Simulation summary

SrPd3Li2 (P6/mmm) | PET-OMat-S (machine-learned potential) | mean atomic volume 18.1 Å3/atom